First-principles data

With r2SCAN, we obtain for a Mo-for-Hf substitution (Mo_Hf) (next to 6 Hf and 8 Mn) in Hf3 Ir1 Mn2 (P4/mmm) (8.33% Mo) a lattice parameter a of 3.160 Å, a c-axis lattice parameter of 9.524 Å, a mean dopant-site bond length (CN = 14) of 2.865 Å and a ΔV/V (per-atom volumes) of -1.891 %.
With PBEsol, we obtain for C4 Nb1 Ta4 Ti3 (P3m1) an average DOS within approximately ±0.4 eV of the Fermi level of 0.676 states/eV per atom.
Calculations on Ba4 Br1 H1 N2 (R3̄m) with PBEsol (remark: without LO-TO splitting) yield a top zone-centre optical mode of 717 cm-1.
With LDA+U, we obtain for a Ti-for-vanadium substitution (Ti_V) in F2 Na1 O2 V1 (P2₁) (1 in 4) a calculated highest occupied to lowest unoccupied eigenvalue gap of 0.106 eV.
With HSE06, we obtain for the (101) surface of AuGaSe2 (I-42m) (10.3 Å film) an average nearest-neighbour interatomic distance of 2.396 Å, a slab thickness between the outermost nuclei of 9.563 Å and a shortest nearest-neighbor distance of 2.297 Å.
With HSE06, we obtain for Ge1 O8 Sn1 Zn4 (I4̄m2) a calculated largest spacing between adjacent energy levels near the Fermi level of 2.762 eV and a calculated highest occupied to lowest unoccupied eigenvalue gap of 2.762 eV.
Calculations on a neutral Ir vacancy in Y2IrNiB2N2 (P-4m2) (32-atom cell, from the pure elements) with LDA (remark: doubtful: it includes the strain energy of another functional's geometry) yield an E_f of 3.84 eV.
Calculations on La2Ru2Ir2AsP3 (C2) with PBEsol yield an average DOS within approximately ±0.4 eV of the Fermi level of 0.505 states/eV per atom and an energy of mixing ΔE_mix (reference states: LaRuIrAs₂ and LaRuIrP₂, both in space group I4̄m2) of -2.089 meV atom⁻¹.
With r2SCAN, we obtain for a La-for-Ba substitution (La_Ba) in Ba2 S3 Sr1 (P3̄m1) (1 in 18) (remark: doubtful) an energy of substitution of 0.21 eV.
With r2SCAN, we obtain for Bi3 Nb4 Sb1 Zr4 (Amm2) a ρ_calc of 9.283 g/cm³, an average nearest-neighbour interatomic distance of 2.968 Å, a lattice parameter a of 5.946 Å, a lattice parameter b of 5.954 Å, a c-axis lattice parameter of 15.01 Å and an average distance from Sb to its 9 nearest neighbors of 2.970 Å.
Calculations on Mo1 Nb2 Ta8 W1 (I4/mmm) with r²SCAN-L yield an average DOS within approximately ±0.4 eV of the Fermi level of 1.168 states/eV per atom.
Calculations on the (101) surface of Ta3WMn2 (P4/mmm) (11.7 Å film) with SOGGA (remark: doubtful: the result may owe much to the strain of another method's geometry) yield a magnetic moment per atom of 0.29 Bohr magnetons per atom.